DFT results

r2SCAN+rVV10 run on three-coordinated Si defect (2 × Si, 1 × O neighbors) near the interface of Si(001) with HfO2, 0.4 Å into the Si from interface 1, the upper (001) face of Si against HfO2, total charge 0, reaction: Si• + HF → Si-F + H (remark: one path at one site in one model; the released atom ends up bonded, not free; an end point may not be fully relaxed; the reactants have a lower arrangement; not checked against measurements) finished: relative energy of the initial state (zero: separated neutral dangling bond and HF gas molecule) = -0.23 eV
r2SCAN+rVV10 run on a Si dangling bond (backed by two Si and one O) near the interface of SiO2 on Si0.75Ge0.25(001) strained to Si, 0.7 Å into the Si0.75Ge0.25 from interface 2, total charge 0, reaction: Si• + HF → Si-F + H (remark: one path at one site in one model; the released atom ends up bonded, not free; not checked against measurements) finished: relative energy of the initial state (zero: separated neutral dangling bond and HF gas molecule) = 0.11 eV, transition-state energy, E_TS, with the bare neutral dangling bond and HF in the gas phase as the energy zero = 0.87 eV, final-state energy relative to the isolated neutral dangling bond and gas-phase HF = -0.80 eV, energy of the separated products relative to the separated reactants = 0.08 eV
r2SCAN+rVV10 run on a Ga dangling bond (backed by three N) near the interface of SiO2 on the polar faces of Al0.25Ga0.75N, 0.6 Å into the Al0.25Ga0.75N from interface 1, the metal face, (0001), of Al0.25Ga0.75N against SiO2, total charge 0, reaction: among the atoms of Ga• + HF, a step that breaks O-H and forms O-H (remark: one path at one site in one model; the reactants have a lower arrangement; not checked against measurements) finished: relative energy of the initial state (zero: separated neutral dangling bond and HF gas molecule) = -1.17 eV
LC-ωPBE run on interfacial Ge dangling bond (Si₂Ge back-bonds) at SiO2 on unstrained Si0.5Ge0.5(001), 0.9 Å into the Si0.5Ge0.5 from interface 1, total charge 0, reaction: Ge• + HF → Ge-F + H (remark: one path at one site in one model; the released atom ends up bonded, not free; not checked against measurements) finished: relative energy of the initial state (zero: separated neutral dangling bond and HF gas molecule) = -0.08 eV, transition-state energy, E_TS, with the bare neutral dangling bond and HF in the gas phase as the energy zero = 1.54 eV, energy of the separated products relative to the separated reactants = 0.91 eV
RPBE run on threefold-coordinated C atom (Si_3≡C•) near the interface of SiO2 on polar 4H-SiC faces, 0.8 Å into the 4H-SiC from interface 2, the C face, (000-1), of 4H-SiC against SiO2, total charge 0, reaction: C• + HF → C-F + H (remark: one path at one site in one model; not checked against measurements) finished: relative energy of the initial state (zero: separated neutral dangling bond and HF gas molecule) = 0.07 eV, transition-state energy, E_TS, with the bare neutral dangling bond and HF in the gas phase as the energy zero = 3.42 eV, final-state energy relative to the isolated neutral dangling bond and gas-phase HF = 2.79 eV, energy of the separated products relative to the separated reactants = 2.65 eV
HISS run on silicon dangling bond backed by two Si and one Ge near the interface of HfO2/SiO2 on Si0.75Ge0.25(001) biaxially strained to Si, 0.4 Å into the Si0.75Ge0.25 from interface 1, the upper (001) face of Si0.75Ge0.25 against SiO2, total charge 0, reaction: among the atoms of Si• + HF, a step that breaks Ge-Si, Hf-F and O-H and forms Si-F and Si-H (remark: one path at one site in one model; not checked against measurements) finished: relative energy of the initial state (zero: separated neutral dangling bond and HF gas molecule) = -1.90 eV, final-state energy relative to the isolated neutral dangling bond and gas-phase HF = -0.90 eV, energy of the separated products relative to the separated reactants = 0.16 eV
LC-ωPBE run on Si dangling bond back-bonded to three N atoms near the interface of Si3N4 on the polar faces of Al0.25Ga0.75N, 5.1 Å into the amorphous Si3N4 from interface 2, the N face, (000-1), of Al0.25Ga0.75N against Si3N4, total charge 0, reaction: Si• + HF → Si-F + H (remark: one path at one site in one model; the start was held apart, and is no minimum; the path dips below its start; not checked against measurements) finished: relative energy of the initial state (zero: separated neutral dangling bond and HF gas molecule) = -0.07 eV
LC-ωPBE run on threefold-coordinated Ga with a dangling bond, bonded to two As and one O, near the interface of Al2O3 on the Ga-terminated GaAs(001) surface, 0.5 Å into the GaAs from interface 2, the lower cation-terminated (001) face of GaAs against Al2O3, total charge 0, reaction: Ga• + HF → Ga-F + H (remark: one path at one site in one model; the released atom ends up bonded, not free; not checked against measurements) finished: relative energy of the initial state (zero: separated neutral dangling bond and HF gas molecule) = 0.19 eV, transition-state energy, E_TS, with the bare neutral dangling bond and HF in the gas phase as the energy zero = 0.31 eV, final-state energy relative to the isolated neutral dangling bond and gas-phase HF = -0.88 eV, energy of the separated products relative to the separated reactants = 0.22 eV
LC-ωPBE run on Si2N2O on (001)-oriented Si, Si dangling bond (backed by three Si, a centre of the Pb family) near the interface, 0.8 Å into the Si from interface 1, total charge 0, reaction: Si• + HF → Si-F + H (remark: one path at one site in one model; the released atom ends up bonded, not free; an end point may not be fully relaxed; the path dips below its start; not checked against measurements) finished: relative energy of the initial state (zero: separated neutral dangling bond and HF gas molecule) = 0.41 eV